According to SCAN+rVV10, Ge1 O1 (P213) has a volume of 14.2 Å³ per atom.
At the HSE level, C4 Si3 Ti1 (Amm2) ((001)-plane biaxial strain: -1%) shows a theoretical band gap of 2.32 eV.
According to HISS, B2 MnZn (Pm-3m) (remark: without LO-TO splitting) has a top optical phonon of 201 cm⁻¹.
At the PET-OMat-S (machine-learned potential) level, Ca2LuS3 (P-3m1) shows an energy of formation of -2.06 eV per atom.